First-principles data

HSE06 predicts that a tantalum-for-cadmium substitution in wurtzite cadmium(II) selenide (with the pure elements as reservoirs) (remark: a hybrid suits this metal reservoir poorly; not checked against measurements) has a defect formation energy E^f for a mid-gap Fermi level of 1.16 eV, a ground-state defect charge for EF − EV = Eg/2 of 2 e, a formation energy E_f of the defect with charge +3 for a Fermi level at the top of the valence band of -1.08 eV, a formation energy E_f of the defect with charge +2 for a Fermi level at the top of the valence band of -0.43 eV and a formation energy E_f of the defect with charge +1 for a Fermi level at the top of the valence band of 0.63 eV.
rev-vdW-DF2 with HSE06 band edges gives H on O's site in ceria (CeO2) [Fm-3m] (with the pure elements as reservoirs) (remark: not checked against measurements) a defect formation energy E^f for a mid-gap Fermi level of 1.90 eV and a ground-state defect charge for EF − EV = Eg/2 of 3 e.
r²SCAN+rVV10 with HSE06 band edges gives O on S's site in 2H-MoS2 [P63/mmc] (with the pure elements as reservoirs) (remark: not checked against measurements) a defect formation energy E^f for a mid-gap Fermi level of -1.23 eV and a ground-state defect charge for EF − EV = Eg/2 of 0.00 e.
rev-vdW-DF2 with HSE06 band edges gives an indium-for-antimony substitution in alpha-diantimony tritelluride (with the pure elements as reservoirs) (remark: an unsure finite-size correction; not checked against measurements) a defect formation energy E^f for a mid-gap Fermi level of -0.33 eV and a ground-state defect charge for EF − EV = Eg/2 of 0.00 e.